DFT results

Calculations on [Ta(HCO3)(OH)4(H2O)]⁰(aq) (octahedral, singlet, ligand bound by 1 O, protonated at O; ligand, in any protonation state: carbonate) with B3LYP-D4/C-PCM with 12 explicit outer waters yield a Ta–O(ligand) distance (mean) of 2.079 angstrom, an average Ta–O distance to the hydroxo ligands of 1.949 angstrom, a d_avg(Ta–OH₂) of 2.228 angstrom, a number of hydrogen bonds donated to outer-sphere water molecules of 6 and a nHB accepted from outer-shell waters of 6.